At the PET-OMAD-S (machine-learned potential) level, ZrGeSb (space group P4/nmm, No. 129) shows a highest zone-centre vibration of the computed cell of 218.6 cm⁻¹.
At the PBEsol level, CsRbH₂Cl₄ (space group I422, No. 97) (remark: doubtful) shows a hole mass (harmonic mean over directions) of 1.366 m_e.